compound  system  theory  remark  Hf 4f7/2 binding energy (referenced to the vacuum level of the adsorbate-free surface, calibrated to one measured line) [eV]
fluorinated monoclinic HfO2(-111) surface (18.3 F/nm²)  surface Hf atom (bonded to 5 F and 2 O, and to Cl of the adsorbate; 1.0 Å below the adsorbate-free surface's top heavy atom) beside intact adsorbed TaCl5, surface concentration Γ = 0.76 nm⁻²  PBEsol ΔSCF on r2SCAN+rVV10 geometries  its lab check passed, but had no case like this; the surface is metastable, as it has a lower form; partly dissociated, with a bond stretched by over 18%; its calibration, in a metal, may not carry over; a bond of the surface opens; less sure, as electrons probably drifted into a level that the hole pulls down; less sure for a transition metal in a compound  25.10